{"formula": "V_O in a-In-Ga-Zn-O (In:Ga:Zn = 1:3:6)", "case": "154-atom model no. 6", "xc": "HSE06 + transition-state theory with r2SCAN prefactors", "remark": "a learned potential made the glass; not checked against measurements; corrected for the glass's own relaxation", "log10 diffusion coefficient (cm²/s) of the defect with charge +2 at T = 100 °C": -21.4}
{"formula": "interstitial H in amorphous InGaZnO4 (cooled at 270 K/ps)", "case": "168-atom sample no. 8", "xc": "HSE06 (relaxed in HSE06) + transition-state theory with r2SCAN prefactors", "remark": "a learned potential made the glass; the activation energy is too high, to judge by measurements", "log₁₀(D / cm² s⁻¹) at 100 °C for E_F = E_CBM, including trapping at q = -1": -15.8, "log₁₀(D / cm² s⁻¹) at 200 °C for E_F = E_CBM, including trapping at q = -1": -12.8}
{"formula": "interstitial H in amorphous Ga-Zn oxide (Ga:Zn = 1:2)", "case": "156-atom sample no. 1", "xc": "HSE06 + transition-state theory with r2SCAN prefactors", "remark": "a learned potential made the glass; the activation energy is too high, to judge by measurements", "log10 diffusion coefficient (cm²/s) of the defect with charge +1 at T = 100 °C": -17.1, "log10 diffusion coefficient (cm²/s) of the defect with charge +1 at T = 200 °C": -13.8, "log10 diffusion coefficient (cm²/s) of the defect with charge +1 at T = 300 °C": -11.7, "log10 diffusion coefficient (cm²/s) of the defect with charge +1 at T = 400 °C": -10.2}
{"formula": "H at an interstitial site in amorphous In-Ga oxide (In:Ga = 1:1 at. ratio)", "case": "180-atom model no. 1", "xc": "HSE06 (relaxed in HSE06) + transition-state theory with r2SCAN prefactors", "remark": "a learned potential made the glass; the activation energy is too high, to judge by measurements", "log10 diffusion coefficient (cm²/s) of the defect with charge +1 at T = 100 °C": -19.0, "log10 diffusion coefficient (cm²/s) of the defect with charge +1 at T = 200 °C": -15.1, "log10 diffusion coefficient (cm²/s) of the defect with charge +1 at T = 300 °C": -12.8, "log10 diffusion coefficient (cm²/s) of the defect with charge +1 at T = 400 °C": -11.1}